First-principles data

C-on-O substitutional defect near the amorphous HfO₂/amorphous InGa₃Zn₂O₈ heterointerface, 1.9 Å into the a-InGa₃Zn₂O₈ from interface 1 by HISS (remark: one site in one model; shallow levels aren't counted; includes a wider rearrangement of the stack) → stable charge state q at EF = EV (amorphous InGa₃Zn₂O₈) 6 e, stable charge state at the CBM of amorphous InGa₃Zn₂O₈ 4 e